We ran rev-vdW-DF2 on the reaction Al(CH3)3* → Al(CH3)2* + CH3* on Al-terminated RuAl(100) precovered with 2.5 (EtCp) per nm² (1.61 nm² cell) (remark: the barrier may be far too high, as the path may not begin at the reactant's lowest pose; the saddle has no imaginary mode on a rigid slab; the layer rearranges into a higher form than its reference, and a lower one may exist; the search may have missed a lower arrangement of the layer) and found that its Al-C bond length in the transition state (breaking bond) is 2.59 Å, its net Bader charge on the adsorbate in the activated complex is -0.28 e and its ΔE_ZPE‡ for the forward reaction is 0.03 eV.